Calculated properties

amorphous Al2O3 with an amorphous ZrO2 overlayer, O atom (bonded to 3 Al at 1.76 to 1.90 Å; 2.6 Å from the defect's centre; 3.0 Å into the amorphous Al2O3 from the interface) at interstitial H (charge -1; 3.1 Å into the amorphous Al2O3 from the interface) in a stack / r2SCAN ΔSCF on HSE06 geometries (remark: atoms' shifts narrowly missed their lab check; one small model of the interface; includes a wider rearrangement of the stack) / O 1s CLS vs. the same atom with the defect absent -0.65 eV
otherwise H-terminated Si(001)-2×1, band of the umbrella of SiH3 bonded to Si (one mode per cell) at the reacting site after the step SiH3Cl(g) → SiH3* + Cl* (at the two atoms of one dimer (bare Si and bare Si)), in-plane cell area of 2.4 nm² / r2SCAN+rVV10 (remark: the product may have lower forms) / wave number (harmonic) 856 cm-1 / harmonic wavenumber with deuterium substituted for hydrogen 638 cm-1
reaction SiH2I2* → SiHI2* + H* on Ru/Si-terminated CsCl-type RuSi(110) with 2.1 trimethylenemethane (tmm) per nm² preadsorbed, 0.97 nm² cell, tmm: trimethylenemethane / harmonic transition-state theory on RPBE//rev-vdW-DF2 (remark: the surface itself rearranges; the layer rearranges into a higher form than its reference, and a lower one may exist; it may split as it lands; the barrier may be too low, as DFT didn't follow the whole path; the reactant is unbound in this method, so this means little) / base-10 logarithm of the forward reaction rate constant in s⁻¹ at 200 °C 12.2 / base-10 logarithm of the forward reaction rate constant in s⁻¹ at 300 °C 12.4 / base-10 logarithm of the forward reaction rate constant in s⁻¹ at 400 °C 12.5
In-Ga-Zn oxide (amorphous, 2:3:1 metal atomic ratio), O atom (bonded to 1 In and 2 Ga; 3.31 Å from the defect) at an O vacancy holding one H (charge -1; as H on metal; the missing O was bonded to 2 In, 1 Ga and 1 Zn; nearest metals In at 1.7 Å, Zn at 2.2 Å, Ga at 2.3 Å, In at 3.1 Å and Ga at 3.4 Å) / r2SCAN meta-GGA (remark: such values missed their lab check; a learned potential made the glass; it may ionize in a larger cell; metals trap two of the electrons, and in HSE06 such forms are almost never as stable as charge +1) / ¹⁷O quadrupole coupling C_Q (eQV_zz/h) 5.82 MHz / EFG asymmetry parameter η 0.36
hydroxylated monoclinic ZrO2(-111), with 4.5 bridging OH per nm², surface Zr atom (bonded to 6 O, and to F of the adsorbate; 1.2 Å below the adsorbate-free surface's top heavy atom) beside reacted CF2 (split into CHFO (with OH from the slab, on Zr) and F (on Zr)), coverage 0.75 per nm² / PBEsol ΔSCF on r2SCAN+rVV10 geometries (remark: its lab check passed, but had no case like this; other products may be lower; less sure for a transition metal in a compound) / binding energy offset of the zirconium 3d5/2 photoemission peak from the substrate's own peak 0.27 eV
3C-SiC in F-43m, Cl on C's site, net spin 1 μB at charge +2 and 0 μB at charge +1 / HISS (remark: such values missed their lab check) / emission bandwidth at 0 K for electron capture by a center of charge +2 0.26 eV / PL FWHM (0 K, hole capture, initial charge +1) 0.27 eV
bond-breaking step HCOOH* → CHOH* + oxygen adatom on ruthenium (0001) with a preadsorbed PF3 density of 2.9 nm⁻², in-plane cell area 1.02 nm² / harmonic transition-state theory on optB88-vdW//rev-vdW-DF2 (remark: the same calculation in rev-vdW-DF2 missed its lab check on clean surfaces' barriers) / base-10 logarithm of the forward reaction rate constant in s⁻¹ at 200 °C 3.6 / base-10 logarithm of the forward reaction rate constant in s⁻¹ at 300 °C 5.1 / base-10 logarithm of the forward reaction rate constant in s⁻¹ at 400 °C 6.2
added W atom in a-Si4O5N2, charge state 0, averaged over cells / PBEsol on r2SCAN geometries (remark: not checked against measurements; a learned potential made the glass; an electronic state is unsure) / diffusion barrier for 10 Å of travel starting at the global-minimum site 4.14 eV
bixbyite In2O3, (Zn_In + Zr_In) complex, charge +1, spin 1/2, on the In site with 6 O at a mean 2.19 Å and the In site with 6 O at a mean 2.19 Å, about C1 symmetry, nucleus: Zr with 6 O at 2.06 to 2.19 Å, part of the defect, 6.17 Å from the atom with the most spin / HSE06 hybrid DFT (remark: the isotropic part is numerically unsure by about 3 MHz; the isotropic part lacks core polarization) / isotropic hyperfine parameter a for zirconium-91 0.10 MHz
intermetallic PtAl2 in Fm-3m, isolated [100] wire in vacuum, 0.94 nm in diameter,, longitudinal transport at 300 K, one 24-atom Al16Pt8 unit per period, from projections onto atom-centered spheres / r2SCAN meta-GGA / ballistic conductance projected onto the under-coordinated atoms, normalised to the total 79.0 %
(001)-oriented ferroelectric PbTiO3 film (P4mm) sandwiched between short-circuited VN(001) electrodes, 16 cation planes thick, ending in TiO2 below and PbO above, rock-salt VN strained to fit the film, abrupt single-domain model, polarized toward the top interface, planes counted from the interface that the polarization points away from / r2SCAN+rVV10 (remark: not checked against measurements; the electrode is strained by up to 5.3%) / average Bader charge of the cations in cation plane 13 2.28 e / average Bader charge of the cations in cation plane 14 1.42 e / average Bader charge of the cations in cation plane 15 2.27 e / average Bader charge of the cations in cation plane 16 1.07 e
RuH2(PF3)3 + SiH2Cl2 → RuH3(SiHCl2)(PF3)3 (gas phase, oxidative addition) / ωB97M-V on a saddle from the learned potential OrbMol-v2 (remark: not checked against measurements; DFT didn't confirm this saddle) / electronic energy of the transition structure in step 2 of the 2-step singlet mechanism referenced to the isolated reactants -118.1 kJ mol⁻¹
amorphous Al2O3 on amorphous In3GaZn2O8, O vacancy with added 2 H (charge +4; 6.8 Å into the amorphous In3GaZn2O8 from the interface; nearest its centre are O at 1.4 Å, In at 2.0 Å and In at 2.0 Å) in a stack / PBEsol on HSE06 geometries (remark: atoms' shifts narrowly missed their lab check; one small model of the interface; includes a wider rearrangement of the stack; an unsure alignment; the passivant doesn't stay bonded at the defect; the defect has rebonded away from its first site) / defect-induced initial-state O 1s core-level shift for one atom 2.6 Å from the defect center 0.84 eV / defect-induced initial-state In 3d core-level shift for one atom 2.9 Å from the defect center 0.89 eV / defect-induced initial-state O 1s core-level shift for one atom 2.9 Å from the defect center 1.30 eV / defect-induced initial-state Zn 2p core-level shift for one atom 3.2 Å from the defect center 0.73 eV / defect-induced initial-state O 1s core-level shift for one atom 3.6 Å from the defect center 0.76 eV / defect-induced initial-state In 3d core-level shift for one atom 3.6 Å from the defect center 0.35 eV
pristine platinum (111) substrate, surface Pt atom (bonded to 9 Pt, and to C of the adsorbate; 0.1 Å above the adsorbate-free surface's top heavy atom; one of 2 alike) beside the adsorbed product of the step CoCp(CO)2 → Co(C5H5)(CO)* + CO*, at a coverage of 0.94/nm² / RPBE ΔSCF on r2SCAN+rVV10 geometries (remark: its lab check passed, but had no case like this; not fully relaxed in its magnetic state; the product may have lower forms) / Pt 4f7/2 BE (vs. E_F, one-point calibration to experiment) 71.49 eV / binding energy offset of the platinum 4f7/2 photoemission peak from the substrate's own peak 0.43 eV
In-Ga-Zn oxide (amorphous, 1:3:6 metal atomic ratio), O atom (bonded to 2 In and 2 Zn; 2.66 Å from the defect) at an O vacancy holding two H (charge 0; as two H on metals; the missing O was bonded to 3 In and 1 Zn; nearest metals Zn at 2.3 Å, In at 2.3 Å, In at 2.4 Å, In at 2.5 Å and In at 3.0 Å) / r2SCAN meta-GGA (remark: not checked against measurements; a learned potential made the glass; with the core hole its sign may differ) / O 1s XPS binding energy shift (initial-state approximation) referenced to the mean of all O sites in the defect-free film 0.02 eV / initial-state O 1s core-level shift (CLS) from the same atom's binding energy in the pristine structure 0.28 eV
amorphous indium-zinc oxide (2:1 In:Zn), In atom (neighbours O at 2.09, 2.16, 2.19, 2.23 and 2.32 Å; H at 1.87 Å; nearest metal In at 3.00 Å; 1.87 Å from the defect) at interstitial H (charge -1; as H on metal; nearest metals In at 1.9 Å, In at 1.9 Å, In at 2.5 Å, In at 3.1 Å and In at 3.4 Å) / LAK ΔSCF on r2SCAN geometries (remark: not checked against measurements; a learned potential made the glass; the structure isn't a minimum in HSE06; usually not the lowest form at this charge; includes a lasting rearrangement of the glass; without the cell's charged background, about 0.2 eV higher per unit of positive charge) / In 3d XPS binding energy shift vs. the mean over In atoms in the defect-free film -0.01 eV